At the rev-vdW-DF2 level, a sheet of TaS2 shows an electronic density of states near the Fermi level (within about 0.2 eV) of 0.752 states/eV per atom. According to optB88-vdW, a two-dimensional (2D) nanosheet of zirconium telluride (ZrTe2) has an electronic density of states near the Fermi level (within about 0.2 eV) of 0.319 states/eV per atom.